Computed values

## amorphous SiO2 slab with 4.1 Si-bound CH3 groups per nm² of surface, etch step (*O)3Si(CH3) + HCl(g) → (*O)3SiCl + CH4(g) (HCl replacing CH3), at the Si that starts bonded to O at 1.61, O at 1.64, O at 1.66 and C at 1.84 Å, whose 1.84 Å bond breaks, 1.45 nm² cell
RPBE//r2SCAN+rVV10 results
remark: not checked against measurements; one patch of a glass that a learned potential made; one site of one small amorphous model
adsorption energy before reaction (negative if bound): -0.03 eV

## F-Si(111) surface with each top Si atom singly terminated, etch step (*Si)2SiF2 + HCl(g) → (*Si)SiClF2 + *SiH (HCl breaking the Si-Si back bond; once the site has reacted with 1 F2), 1.15 nm² cell
rev-vdW-DF2//r2SCAN+rVV10 results
remark: not checked against measurements; an adsorbed atom starts beneath the surface
adsorption energy before reaction (negative if bound): -0.14 eV